DFT results

CaGeP2S6 (space group R3) by HSE06 → calculated Eg 2.37 eV